Calculated properties

Q: What does transition-state theory on optB88-vdW//r2SCAN+rVV10 give for SiH2I2 adsorbed on Si(100) (2×1) reconstructed surface with every dimer atom capped by one H (1.18 nm² cell) (remark: not checked against measurements)?
A: The log10 of the rate coefficient for molecular desorption in s⁻¹ at 150 °C is 12.2.

Q: What does transition-state theory on r2SCAN+rVV10 give for tetrakis(dimethylamido)hafnium adsorbed on a full inhibitor layer of benzotriazole (bound by benzotriazole → C6H4N3* + ½ H2; 4.7 per nm²) on bare copper(111) (1.48 nm² cell) (remark: not checked against measurements; with estimated vibrations)?
A: The log10 of the rate coefficient for molecular desorption in s⁻¹ at 150 °C is 12.1.

Q: What does transition-state theory on rev-vdW-DF2//r2SCAN+rVV10 give for Mo(CO)6 adsorbed on a full inhibitor layer of acetic acid (bound by AcOH + NH2* → C2H3O2* + NH3; 4.3 per nm²), less one molecule per cell, on a-Si3N4 with 4.3 NH2/nm² and 4.3 NH/nm² (1.16 nm² cell) (remark: not checked against measurements; one patch of a glass that a learned potential made; the slab has a lower form; with estimated vibrations)?
A: The log10 of the rate coefficient for molecular desorption in s⁻¹ at 150 °C is 12.3.

Task: estimate the transition-state theory on r2SCAN+rVV10 result for (2,4-dimethylpentadienyl)(ethylcyclopentadienyl)ruthenium adsorbed on a full inhibitor layer of ethanol (bound by EtOH → C2H5O* + ½ H2; 6.7 per nm²), less one molecule per cell, on clean (100)-oriented TiN surface (1.78 nm² cell) (remark: not checked against measurements; with estimated vibrations).
Answer: log10 of the rate coefficient for molecular desorption in s⁻¹ at 150 °C 11.7

Q: What does transition-state theory on r2SCAN+rVV10 give for WCl5 adsorbed on a full inhibitor layer of (dimethylamino)trimethylsilane (bound by SiMe3(NMe2) + H* → SiC3H9* + C2H7N; 2.8 per nm²) on a-SiO2 (4.1 OH/nm²) (1.45 nm² cell) (remark: not checked against measurements; one patch of a glass that a learned potential made; the slab has a lower form; with estimated vibrations)?
A: The log10 of the rate coefficient for molecular desorption in s⁻¹ at 250 °C is 12.5.

Task: estimate the transition-state theory on HSE06-D3(BJ)//r2SCAN+rVV10 result for MoCl5 adsorbed on a full inhibitor layer of (dimethylamino)trimethylsilane (bound by SiMe3(NMe2) + H* → SiC3H9* + C2H7N; 3.9 per nm²), less one molecule per cell, on a-Ta2O5 (4.7 OH/nm²) (1.27 nm² cell) (remark: not checked against measurements; one patch of a glass that a learned potential made; the slab has a lower form; with estimated vibrations).
Answer: log10 of the rate coefficient for molecular desorption in s⁻¹ at 250 °C 11.4 and log10 of the rate coefficient for molecular desorption in s⁻¹ at 400 °C 12.6

Q: What does transition-state theory on rev-vdW-DF2//r2SCAN+rVV10 give for MoO2Cl2 adsorbed on a full inhibitor layer of ethanol (bound by EtOH + OH* → C2H5O* + H2O; 5.4 per nm²) on amorphous Al2O3 with 7.2 OH per nm² (1.11 nm² cell) (remark: not checked against measurements; one patch of a glass that a learned potential made; the slab has a lower form; with estimated vibrations)?
A: The log10 of the rate coefficient for molecular desorption in s⁻¹ at 250 °C is 12.0.

Q: What does transition-state theory on optB88-vdW//r2SCAN+rVV10 give for tetrakis(dimethylamido)hafnium adsorbed on a full inhibitor layer of 3-hexyne (bound by hexyne → C6H9* + ½ H2; 3.2 per nm²), less one molecule per cell, on bare Ru(0001) (1.57 nm² cell) (remark: not checked against measurements; a better pose may have been missed; with estimated vibrations)?
A: The log10 of the rate coefficient for molecular desorption in s⁻¹ at 150 °C is 10.4 and the log10 of the rate coefficient for molecular desorption in s⁻¹ at 250 °C is 12.1.

Q: What does transition-state theory on rev-vdW-DF2//r2SCAN+rVV10 give for tricarbonyl(trimethylenemethane)ruthenium adsorbed on a full inhibitor layer of trimethoxy(propyl)silane (bound by Si(nPr)(OMe)3 → SiC5H13O2* + CH2O* + ½ H2; 2.0 per nm²) on bare tungsten(110) (1.48 nm² cell) (remark: not checked against measurements; with estimated vibrations)?
A: The log10 of the rate coefficient for molecular desorption in s⁻¹ at 150 °C is 12.0.